DFT results

Task: estimate the a mean-field microkinetic model on rev-vdW-DF2 (worse than guessing on published processes) result for thermal ALD of Mo on Mo(110) from Mo(CO)6, then N2H4 (doses: 10 Pa for 2 s then 100 Pa for 10 s, with 5 s purges) (remark: this model missed its lab check; the model has no sink for the precursor's carbon, so any that stays limits growth; saturation is unsure, as dense layers rebuild the surface; unlimited, CVD-like growth from an endless supply of gas, with solid C favoured).
Answer: net growth per cycle (GPC) of Mo at 200 °C 70 atoms/nm²